DFT results

## α-quartz silicon(IV) oxide, defect pair of an O interstitial and an As-for-Si substitution, charge 0, spin 1/2, about C1 symmetry, nucleus: O with 1 As at 1.72 Å, part of the defect and with the most spin
DD-PBE0 on HSE06 geometries results
¹⁷O isotropic hyperfine coupling constant: -45.8 MHz
uniaxial hyperfine constant b of the oxygen-17 nucleus (A∥ = a + 2b): -136 MHz
¹⁷O quadrupole coupling constant: 12.2 MHz
net unpaired spin inside the atomic Voronoi polyhedron: 0.880 electrons

## bare Si(100) in the p(2×2) buckled-dimer reconstruction relative to OH-terminated amorphous HfO₂ (6.7 groups/nm²), initial uptake of SiH4 with no inhibitor, P_prec = 10 Pa
transition-state theory on rev-vdW-DF2//r2SCAN+rVV10 (no better than guessing on published processes) results
remark: this method missed its lab check on sticking probabilities; first steps on ideal surfaces, not a film's selectivity; one patch of a glass that a learned potential made; this approach missed its lab check on selectivity
log10 of the uptake-rate selectivity for bare Si over HfO₂ at 400 °C: 4.3
log10 of the uptake-rate selectivity for bare Si over HfO₂ at 500 °C: 3.5

## single Rh adatom on the fcc Rh (331) surface, larger supercell (180 sites), unreconstructed surface
RPBE results
remark: not checked against measurements
E_f (relative to bulk): 0.50 eV

## amorphous In-Ga-Zn oxide (In:Ga:Zn = 3:1:2), O atom (bonded to 2 In and 1 Ga at 1.80 to 2.24 Å), defect-free, quenched sample 3
LAK on r2SCAN geometries results
remark: such values missed their lab check; a learned potential made the glass
C_Q (e²qQ/h) of ¹⁷O: 4.41 MHz

## diamond-cubic Ge (Fd-3m), N on Ge's site next to a vacancy of Ge, net spin 1 μB at charge 0 and 0 μB at charge -1
HSE06 results
remark: the spin is unsure; depends on the cell's size; such barriers missed their lab check, and real ones can be far lower
ΔEb for h⁺ capture (Marcus), initial charge state -1: 0.00 eV

## chlorine–lanthanum neutral-atom pair in isolation, unrestricted formalism, lowest electronic state obtained
scalar-relativistic CCSD(T) results
remark: unlike r2SCAN's
difference between the numbers of majority- and minority-spin electrons at 0.4 Å: 0.00
difference between the numbers of majority- and minority-spin electrons at 1 Å: 0.00
difference between the numbers of majority- and minority-spin electrons at 1.3 Å: 2
difference between the numbers of majority- and minority-spin electrons at 1.5 Å: 0.00
difference between the numbers of majority- and minority-spin electrons at 1.6 Å: 0.00
difference between the numbers of majority- and minority-spin electrons at 2 Å: 0.00

## gaseous Sn(OAc)⁻, triplet, rearranged, anion of: (acetato)tin
PBE0-D3(BJ)//ωB97X-D3(BJ) results
remark: the singlet is spin-contaminated, so the true gap is probably about twice this
singlet–triplet electronic energy gap (ES − ET): 0.22 eV

## non-crystalline InGaZnO₄ formed by cooling at 270 kelvin per picosecond, In atom (neighbours O at 2.04, 2.09, 2.10, 2.18 and 2.33 Å; nearest metal Ga at 2.98 Å; 4.19 Å from the defect) at an O vacancy (charge +1; the missing O was bonded to 2 In and 1 Ga; nearest metals Ga at 2.0 Å, In at 2.3 Å, In at 2.6 Å, Zn at 2.8 Å and In at 3.1 Å)
HSE06 on r2SCAN geometries results
remark: not checked against measurements; a learned potential made the glass; this method's Ga and In couplings were 30 to 70% too small in two measured radicals; the isotropic part lacks core polarization; this form is never the stable one in HSE06
¹¹⁵In hyperfine tensor average (Axx + Ayy + Azz)/3: 159 MHz
principal hyperfine parameter Aii of ¹¹⁵In (smallest in magnitude): 156 MHz
intermediate-magnitude principal value of the ¹¹⁵In hyperfine tensor: 157 MHz
A_max(¹¹⁵In) (hyperfine principal value of largest magnitude): 163 MHz

## O_i defect in amorphous In-Zn oxide, cation ratio In:Zn = 1:3, at a site where it rests at charge 0 as a peroxide ion, with O bonded to Zn at 1.94 Å, Zn at 2.08 Å, Zn at 2.15 Å, and O bonded to Zn at 1.99 Å, Zn at 2.14 Å, Zn at 2.29 Å, Fermi level at the conduction band minimum, against ½O2
r2SCAN results
remark: a learned potential made the glass; not checked against measurements, and a related check on crystals missed; one site in one model; includes a lasting rearrangement of the glass
ΔEf (charge -2): -0.11 eV

## zinc-blende SiGe (F-43m), vacancy of Ge next to a vacancy of Si, an ordered alloy, charge +1, spin 1/2, about Cs symmetry, nucleus: Si with 4 Ge at 2.39 to 2.43 Å, 3.92 Å from the atom with the most spin, mean of 2 alike
r2SCAN on HSE06 geometries results
remark: the isotropic part lacks core polarization
²⁹Si Fermi contact term: -14.4 MHz
silicon-29 dipolar hyperfine coupling constant (A∥ − A_iso)/2: -1.26 MHz

## rutile TiO₂ supercell (8 formula units) containing 2 interstitial H plus 2 Al substituting for Ti, most stable configuration found, fully relaxed cell, P1 symmetry
r2SCAN+rVV10 results
remark: not checked against measurements
ECoN(Al): 6
maximum atomic displacement of Al relative to its ideal position: 0.04 Å
maximum atomic displacement of O relative to its ideal position: 0.24 Å
average length of the bonds to hydrogen: 0.983 Å
shortest bond distance involving hydrogen: 0.981 Å
ECoN(H): 1

## Mo(110) (clean) vs. a-SiO₂ (4.1 OH nm⁻²), initial uptake of HfCl4 after the inhibitor acetylacetone (enol) (100 Pa; a layer with a one-molecule gap in each cell wherever it stays), P_prec = 10 Pa
transition-state theory on r2SCAN+rVV10 (no better than guessing on published processes) results
remark: this method missed its lab check on sticking probabilities; first steps on ideal surfaces, not a film's selectivity; one patch of a glass that a learned potential made; the limits are for a further step that takes 1 s or no time; the slab has a lower form; this approach missed its lab check on selectivity; uptake on Mo(110) may be too low
lower bound on the orders of magnitude by which uptake is faster on Mo(110) than on SiO₂ at 250 °C: -1.4
lower bound on the orders of magnitude by which uptake is faster on Mo(110) than on SiO₂ at 350 °C: -3.9
upper bound on log10 of the uptake-rate ratio, Mo(110) to SiO₂, at 250 °C: 0.0
upper bound on log10 of the uptake-rate ratio, Mo(110) to SiO₂, at 350 °C: 0.0